[r2SCAN] RhO2 in I41/amd: density of electronic states g(E) within roughly 0.2 eV on either side of the Fermi level = 0.737 states/eV per atom
[PBE+D3(BJ)] ZnCdSeTe in Pmm2, +1% uniaxial strain along [010]: effective mass of electrons = 0.07 m0
[SevenNet-0 (machine-learned potential)] KScHf2O6 in P4/mmm: ΔE_f = -3.01 eV/atom
[PBE+D3(BJ)] VReSe4 in P-6m2, No. 187: V/N = 19.0 A^3/atom
[r2SCAN] CdInAlO4 in R3m, No. 160: min. optical phonon freq. at Γ (imag. as negative) = 71.01 cm-1
[PBEsol] Ga5As4Sb in Cm, No. 8, +1.5% uniaxial deformation along [010]: lattice constant a = 13.51 Å, b = 4.153 Å, cell length c = 9.971 Å, crystal density = 5.273 g/cm^3, mean NN distance = 2.480 Å, minimum first-shell coordination distance d_min of Sb = 2.604 Å
[PBE] Ga2AlN3 in Cc, No. 9, biaxial ε_∥ = -1%, (001) plane: effective mass of electrons = 0.21 m0
[PBEsol] titanium dioxide (TiO2) in Fd-3m, No. 227, biaxial ε_∥ = -0.75%, (110) plane: strain-induced change in total energy = 0.841 meV/atom, avg. in-plane stress (+ = tension) = -0.668 GPa
[r2SCAN+rVV10] MoReS2Se2 in P-6m2, +1.5% biaxial strain in the (0001) plane: calculated band-gap energy = 0.00 eV
[PET-OMAD-S (machine-learned potential)] In2GaAlN4 in P3m1, No. 156, 10% unlike-species pairs, P3m1 ordering: ΔE_f = -0.44 eV/atom
[r2SCAN] CeCuBi in F-43m, No. 216: V/N = 25.3 A^3/atom
[r2SCAN] Hf3ZrO8 in Cmmm, No. 65, 5 GPa (remark: doubtful): harmonic mean of the directional hole effective masses = 0.706 m0
[PET-OMAD-S (machine-learned potential)] HfZr4CN4 in Imm2, No. 44, under +0.75% shear between [100] and [001]: strain-induced change in total energy = 0.424 meV/atom, shear stress component = 1.534 GPa
[PET-OMat-S (machine-learned potential)] YTiO3 in Pm-3m, No. 221: min. optical phonon freq. at Γ (imag. as negative) = -136.2 cm-1
[PBEsol] CoNiSi2 in P21, -2% uniaxial strain along [100]: density of electronic states g(E) within roughly 0.2 eV on either side of the Fermi level = 0.395 states/eV per atom, strain-induced change in total energy = 3.525 meV/atom, stress along the uniaxial loading direction (positive for tension) = -5.315 GPa
[WC] lanthanum platinum bismuthide (LaPtBi) in F-43m, No. 216, lattice parameters set to LuPtBi values (remark: doubtful: the gap is so narrow that the bands may be crossed or inverted): calculated band-gap energy = 0.07 eV